Simulation summary

Within HSE06+D3, K2O2 (space group Cmce) is found to have a calculated energy gap of 4.23 eV.
Within revPBE, spinel Co₃S₄ is found to have a lattice constant a of 9.404 angstrom. Experimentally, Co3S4 (Fd-3m) has a = 9.42 Å (H1_1 (spinel type), diffraction).